{"compound": "Hf", "space_group": "No. 194", "system": "interstitial C at the I2 stacking fault on (0001)", "method": "DFT-r2SCAN", "distance from C to its nearest atom (on the lowest site in the fault) [Å]": 2.247, "distance from C to its nearest atom (far from the fault) [Å]": 2.24, "relaxation volume (far from the fault) [Å³]": 6.8}
{"compound": "Si", "space_group": "No. 227", "system": "C on Si's site at the Frank partial of vacancy type, Burgers vector 1/3⟨111⟩, line along ⟨110⟩, fault plane (111), core structure: 5/7 ring, with every atom fourfold, one defect per 15.4 Å of line", "method": "DFT-r2SCAN", "distance from C to its nearest atom (at the core, charge 0) [Å]": 1.92, "Löwdin charge of C (at the core, charge 0) [e]": -0.85, "distance of its best site from the core's centre (charge 0) [Å]": 3.3, "excess Voronoi volume of its best site in the clean core (charge 0) [%]": -10.0}
{"compound": "SiC", "space_group": "No. 186", "system": "C on Si's site at the Si core of the Frank partial of vacancy type, 4H polytype, b = 1/4[0001], line direction ⟨11-20⟩, fault plane (0001), lowest-energy core found, one defect every 12.3 Å along the line", "method": "DFT-r2SCAN", "distance from C to its nearest atom (at the core, charge 0) [Å]": 1.65, "Löwdin charge of C (at the core, charge 0) [e]": -0.16, "distance of its best site from the core's centre (charge 0) [Å]": 2.7, "excess Voronoi volume of its best site in the clean core (charge 0) [%]": 15.4}